Calculated properties

* Nb₇WCo₁₆ in P-43m: HISS calculated bandgap energy 0.0 eV